| Compound | Case | Theory | Remark | Axial ¹⁹⁵Pt hyperfine coupling b (A∥ = a + 2b) [MHz] |
|---|---|---|---|---|
| zinc-blende AsGa | Pt interstitial, charge +1, spin 1/2, about C1 symmetry, nucleus: Pt with 3 As at 2.36 to 2.62 Å and 3 Ga at 2.43 to 2.73 Å, part of the defect, 2.36 Å from the atom with the most spin | HSE06 | transition-metal guests' couplings missed their lab check; the orbital term is left out, and may be large | -72.5 |